With DFT-PBEsol, we obtain for a (112)-oriented TiNb2B4 surface (Immm) a work function of 4.3 eV.
With DFT (r2SCAN), we obtain for a (210)-oriented Ta2NbB2 surface (P4/mbm) a work function of 4.4 eV.
With DFT-PBEsol, we obtain for a (100)-oriented Rh2As surface (Pnma) a work function of 4.7 eV.
Calculations on a (210)-oriented NbPtGe surface (Pnma) with DFT (r2SCAN) yield a work function of 4.7 eV.
Calculations on the (001) surface of La3Al2Sn2 (Immm) with DFT-PBEsol yield a work function of 2.3 eV.
With DFT-PBEsol, we obtain for a (1-12)-oriented Zr7N8 surface (P-1) a work function of 2.6 eV.
Calculations on a (11-22)-oriented AlB2-type tantalum diboride surface with DFT (LDA) yield a work function of 4.6 eV. Measurements on TaB2 (P6/mmm) find a work function of 4.06 eV (extrapolated to 0 K from linear high-temperature dependence).
With DFT (r2SCAN), we obtain for the (010) surface of Zr3AlO (Cmcm) a work function of 3.4 eV.